Computed values

With DFT-PBEsol, we obtain for ZrTi6C2N5 in Cm, #8 a density of states within about 0.4 eV of the Fermi level of 0.341 states/eV per atom.
Calculations on Hf2TiVO8 (hafnium titanium vanadium oxide) in Pmm2, #25 with DFT (r2SCAN) yield a density of states within about 0.4 eV of the Fermi level of 0.132 states/eV per atom, a spin polarisation near the Fermi level of 99.16 % and a largest spin moment on one atom of 1.033 μB.
Calculations on the Ta-Co-Ti compound TaCo6Ti5 in Cmmm, #65 with DFT (r2SCAN) yield a density of states within about 0.4 eV of the Fermi level of 0.680 states/eV per atom, a spin polarisation near the Fermi level of 68.86 % and a largest spin moment on one atom of 1.433 μB.
Calculations on Mo3VS8 (molybdenum vanadium sulfide) in Imm2, #44 with DFT (LDA) yield a density of states within about 0.4 eV of the Fermi level of 0.298 states/eV per atom.
Calculations on the Nb-Ru-Ni compound Nb3Ru5Ni4 in Pmmm, #47 (biaxially strained by -3% in the (100) plane, cell otherwise fixed) with r2SCAN+rVV10+SOC yield a density of states within about 0.4 eV of the Fermi level of 0.714 states/eV per atom, an energy relative to the unstrained cell of 48.82 meV/atom and a mean in-plane stress, positive in tension of -21.09 GPa.
With HSEsol, we obtain for the Nb-V-Pt compound Nb2VPt in P42/mmc, #131 (spin-polarized, FM) a density of states within about 0.4 eV of the Fermi level of 0.560 states/eV per atom, a spin polarisation near the Fermi level of 2.40 % and a largest spin moment on one atom of 1.095 μB.
Calculations on Au9Li2Cu in Cmmm with hybrid DFT (HSE06) yield a density of states within about 0.4 eV of the Fermi level of 0.224 states/eV per atom.
With DFT (r2SCAN), we obtain for the Zr-Ru compound Zr15Ru in Pm-3m, #221 a density of states within about 0.4 eV of the Fermi level of 1.345 states/eV per atom.
Calculations on VMo3B4 (vanadium molybdenum boride) in Cmc21, #36 (ordering with Cmc21 symmetry, 40% of pairs unlike) with hybrid DFT (HSE06) yield a density of states within about 0.4 eV of the Fermi level of 0.394 states/eV per atom.
With SCAN, we obtain for Pb3TaHf2O9 (lead tantalum hafnium oxide) in P-3m1, #164 a density of states within about 0.4 eV of the Fermi level of 0.308 states/eV per atom.
With r2SCAN+rVV10, we obtain for Ag3SbO4 in P-43n, #218 a density of states within about 0.4 eV of the Fermi level of 0.389 states/eV per atom.
With DFT-PBEsol, we obtain for the Ru-Cu-Co compound Ru3Cu2Co7 in P3m1, #156 a density of states within about 0.4 eV of the Fermi level of 0.999 states/eV per atom, a spin polarisation near the Fermi level of -29.04 % and a largest spin moment on one atom of 1.732 μB.
With hybrid DFT (HSE06), we obtain for the Hf-Rh compound HfRh in Pmma, #51 (same cell size and shape as NbRh) a density of states within about 0.4 eV of the Fermi level of 0.514 states/eV per atom.
Calculations on BaSr3Cd4Bi4S2 in Amm2 (at 6 GPa) with DFT (r2SCAN) (remark: doubtful) yield a density of states within about 0.4 eV of the Fermi level of 0.247 states/eV per atom.
Calculations on the Ta-Nb-Mn-In compound Ta5Nb3Mn4In4 in I4mm, #107 with hybrid DFT (HSE06) yield a density of states within about 0.4 eV of the Fermi level of 0.457 states/eV per atom.
With DFT-PBEsol, we obtain for ordered Ta2.75Nb0.25Cr in Pm-3m, #221 (-2% [111] uniaxial strain) a density of states within about 0.4 eV of the Fermi level of 1.191 states/eV per atom, an energy relative to the unstrained cell of 2.068 meV/atom and a uniaxial stress, positive in tension of -2.526 GPa.